| Crystal | Symmetry | System | Functional | Remark | Result | expt. |
|---|---|---|---|---|---|---|
| ScZnAlO$_4$ | R3m | +0.75% equibiaxial strain in (0001) | PBE | doubtful | harmonic average of the effective mass of holes over crystal directions 1.803 m_e | - |
| Pb$_3$S$_2$Se | I4/mmm | -0.5% equibiaxial strain in (001) | PBEsol | doubtful: the gap is so narrow that the bands may be crossed or inverted | computed lowest direct band-gap energy E$_{dir}$ 0.122 eV | - |
| zinc blende ZnO | - | - | rigid-ion Morse (force field) | - | G$_{Hill}$ 37.99 GPa; Young's modulus (Voigt–Reuss–Hill average) 105.2 GPa; elastic modulus C$_{11}$ 171.9 GPa; elastic modulus C$_{12}$ 141.4 GPa; elastic modulus C$_{44}$ 68.87 GPa | ZnO (hexagonal, P63mc): shear modulus = 45 GPa (293 K, polycrystal average from single-crystal data), Young's modulus = 122 GPa (293 K, polycrystal average from single-crystal data) |
| In$_5$P$_2$As$_2$Sb | I$\bar{4}$m2 | - | PW91 | doubtful: it includes the strain energy of another functional's geometry | E$_{form}$ -0.18 eV/atom | - |